Calculated properties

Formula, Symmetry, Method, Wavelength (dip in reflectance) [nm], Reflectance (dip in reflectance) [%]
orthorhombic LaGeBi, Cmcm, r2SCAN+rVV10, 510, 45
V3Au, Cmmm, r2SCAN, 480, 55
tetragonal ZrPd9Sn2, P4/mmm, r2SCAN, 620, 60
orthorhombic Mg8RuCu2, Immm, r2SCAN, 520, 64
SrCoIrP2, I-4m2, r2SCAN, 480, 34
trigonal YMg2S3, P-3m1, r2SCAN, 540, 9
NbAl, P4/mmm, r2SCAN, 440, 45
tetragonal Ca2Zn4GaAl3, P-4m2, r2SCAN, 740, 47
orthorhombic Zr4Rh3Cu, Pmmm, r2SCAN, 460, 32
orthorhombic La2NiPdZn4, Amm2, r2SCAN, 700, 52
rhombohedral Mg4ZrNb3N8, R-3m, r2SCAN, 670, 7
orthorhombic SrCaPd, Pnma, r2SCAN, 450, 36
Ta4GaC2P, P-6m2, r2SCAN, 540, 45
tetragonal Y4MgRh2Cu, P4/mmm, r2SCAN, 570, 36
MgMnRuGa, F-43m, r2SCAN, 700, 50
Ba2MgPd3Sn4, P-4m2, r2SCAN, 450, 28
HfSnBi, P4/nmm, r2SCAN+rVV10, 740, 45
tetragonal Ba3CaAu4, P4/mmm, r2SCAN, 480, 27
CaSc3Se4, Cmmm, r2SCAN, 530, 5
hexagonal TmPdZn, P-62m, r2SCAN, 510, 45
cubic Sc6Au2ON, Fm-3m, r2SCAN, 410, 22
cubic YScAgAl, F-43m, r2SCAN, 420, 39
cubic Sc12Pd6Bi, Im-3, r2SCAN, 420, 37
hexagonal YAgGa, P-62m, r2SCAN, 610, 47
NaAmO2, I41/amd, r2SCAN, 680, 0.0
CrB-type NdPt, -, r2SCAN, 700, 38
La2Pd3AuP4, P-4m2, r2SCAN, 650, 42
tetragonal Ti6NiRh, I4/mmm, r2SCAN, 510, 49
CuTe, P4/nmm, r2SCAN+rVV10, 480, 11
monoclinic BaAu2Bi2, P21/m, r2SCAN+rVV10, 570, 47
tetragonal Y2AuO4, I4/mmm, r2SCAN, 540, 5
hexagonal Er5NiPb3, P63/mcm, r2SCAN, 550, 44